Calculated properties

Compound & Symmetry & Case & Theory & Remark & Result & experiment \\
\hline
Pb$_{2}$Si$_{4}$CGe$_{5}$ & #156 & fixed Sn$_{2}$Si$_{4}$CGe$_{5}$ cell & GGA-PBE & - & calculated E$_{gap}$ 0.00 eV & - \\
Rb$_{8}$SnGeS$_{8}$ & #216 & uniaxial strain ε = +1.5% along [001] & GGA-PBE & - & calculated smallest valence-to-conduction band gap at the same k-point 2.071 eV & - \\
VSnS$_{4}$ & #156 & biaxially strained by -2.25% in the (0001) plane & r²SCAN & - & largest on-site spin moment 1.249 μ_B & - \\
Cu3Au-type Pt$_{3}$Sn & - & - & optB88-vdW & - & elastic modulus C$_{44}$ 70.18 GPa; ν$_{VRH}$ 0.366; speed of sound (longitudinal, polycrystalline) 4.010 km s⁻¹; transverse wave speed c$_{T}$ in a polycrystalline solid 1.842 km s⁻¹; Debye temperature derived from elastic moduli 240.4 K & - \\
Fe$_{2}$Co$_{2}$PtNi$_{3}$ & #99 & uniaxial strain ε = -3% along [001] & MACE-MPA-0 (machine-learned potential) & - & strain-induced change in total energy 4.242 meV/atom; applied uniaxial stress (σ > 0 for tension) -3.648 GPa & - \\
InAlN2 & P3m1 & -0.5% uniaxial strain along [0001] & GGA-PBEsol & - & calculated smallest valence-to-conduction band gap at the same k-point 0.971 eV & Al0.5In0.5N (alloy, wurtzite, P63mc): optical gap 2.56 eV (film, sputtered on sapphire, degenerate n-type 10^20-10^21 cm-3, Burstein-Moss shifted) \\
MgCd$_{4}$Se$_{2}$Te$_{3}$ & #119 & uniaxial [110] strain of +1.5%, laterally clamped & GGA-PBEsol & - & direction-averaged hole mass m$_{h}$ (harmonic mean) 0.198 m0; strain-induced change in total energy 1.016 meV/atom; applied uniaxial stress (σ > 0 for tension) 0.862 GPa & - \\
BaV$_{6}$O$_{16}$ & #38 & - & r²SCAN & - & magnetic moment per atom 0.00 μB per atom & - \\
SiPb & #194 & - & GGA-PBE & - & mean atomic volume 26.1 Å3/atom & - \\
ZrMoN$_{2}$ & #164 & - & PET-OMat-S (machine-learned potential) & - & formation energy per atom -0.87 eV per atom & - \\
In7P5As2 & R3m & +1.2% uniaxial strain along [0001] & MACE-MPA-0 (machine-learned potential) & - & strain-induced change in total energy 1.122 meV/atom; applied uniaxial stress (σ > 0 for tension) 1.088 GPa & - \\
ScLiH$_{2}$F$_{2}$ & #160 & - & mBJ & doubtful & electron effective mass 3.51 m0 & - \\
WMo3Te8 & Pmm2 & -2% biaxial strain in the (010) plane & rVV10 & - & calculated smallest valence-to-conduction band gap at the same k-point 0.728 eV & - \\
HfNb2CN2 & P3m1 & -1% biaxial strain in the (11-20) plane & PET-OMat-S (machine-learned potential) & - & strain-induced change in total energy 3.276 meV/atom; mean in-plane stress (negative in compression) -4.657 GPa & - \\
ZrAlB$_{4}$ & #47 & (001) plane strained biaxially by +2%, remaining dimensions unchanged & GGA-PBE & - & calculated E$_{gap}$ 0.00 eV & - \\
SnGe$_{3}$O$_{8}$ & #3 & uniaxial strain ε = -1% along [001] & r²SCAN & doubtful & direction-averaged hole mass m$_{h}$ (harmonic mean) 2.295 m0 & - \\